Calculated properties

According to ωB97M-V//ωB97X-D3(BJ), gaseous P(OH) (name: hydroxophosphorus) has a P 3p character of the added electron's orbital in the geometry-optimised anion of 93 % and a r<sub>rms</sub> of the extra electron's orbital in the relaxed anion of 1.8 Å. According to ωB97M-V//ωB97X-D3(BJ), gaseous P(OEt)2 (name: diethoxophosphorus) has a P 3p character of the added electron's orbital in the geometry-optimised anion of 87 %, an O 2p character of the added electron's orbital in the geometry-optimised anion of 6 % and a r<sub>rms</sub> of the extra electron's orbital in the relaxed anion of 1.8 Å. At the ωB97M-V//ωB97X-D3(BJ) level, gaseous P(SH) (name: (sulfanyl)phosphorus) shows a P 3p character of the added electron's orbital in the geometry-optimised anion of 91 %, a H 1s character of the added electron's orbital in the geometry-optimised anion of 4 % and a r<sub>rms</sub> of the extra electron's orbital in the relaxed anion of 1.8 Å. According to ωB97M-V//ωB97X-D3(BJ), gaseous Ni(PF3)3 (name: tris(trifluorophosphine)nickel) has a P 3p character of the added electron's orbital in the geometry-optimised anion of 63 %, a F 2p character of the added electron's orbital in the geometry-optimised anion of 11 %, a proportion of the added electron's orbital lying outside the occupied shells of the free atoms at the optimized anion geometry of 22 % and a r<sub>rms</sub> of the extra electron's orbital in the relaxed anion of 2.2 Å.